{"compound": "Zr6PtAl2", "space_group": "P-62m", "method": "DFT-r2SCAN", "atomic volume [A^3/atom]": 21}
{"compound": "Li4CoPdO6", "space_group": "C2", "method": "r²SCAN+U", "highest spin moment in any atom-centred sphere [μB]": 1.04}
{"compound": "Nd2Ru3Ge5", "space_group": "Ibam", "method": "DFT-r2SCAN", "reflectance at 450 nm [%]": 41, "reflectance at 550 nm [%]": 45, "reflectance at 633 nm [%]": 45, "reflectance at 650 nm [%]": 45}
{"compound": "C5H5NO3S", "space_group": "P21/c", "method": "r²SCAN+rVV10", "splitting of the top two valence bands [eV]": 0.00}
{"compound": "VIr", "space_group": "Cmcm", "method": "DFT-r2SCAN", "single-crystal elastic constant C44 [GPa]": 180, "single-crystal elastic constant C55 [GPa]": 139, "single-crystal elastic constant C66 [GPa]": 170}
{"compound": "Mg4Au2Zn", "space_group": "R-3m", "method": "DFT-r2SCAN", "single-crystal elastic constant C11 [GPa]": 119, "single-crystal elastic constant C12 [GPa]": 57.2, "single-crystal elastic constant C13 [GPa]": 39.6, "single-crystal elastic constant C33 [GPa]": 114, "single-crystal elastic constant C44 [GPa]": 26.1, "single-crystal elastic constant C14 [GPa]": -13.0}
{"compound": "C13H18BrNO2", "space_group": "P-1", "method": "r²SCAN+rVV10", "single-crystal elastic constant C11 [GPa]": 21.8, "single-crystal elastic constant C12 [GPa]": 8.2, "single-crystal elastic constant C13 [GPa]": 11.1, "single-crystal elastic constant C22 [GPa]": 17.9, "single-crystal elastic constant C23 [GPa]": 5.8, "single-crystal elastic constant C33 [GPa]": 35.9}
{"compound": "NbCuIn", "space_group": "I4mm", "method": "DFT-r2SCAN", "real part of the relative permittivity at 633 nm": 6.0, "optical dielectric constant (imaginary part, 633 nm)": 18}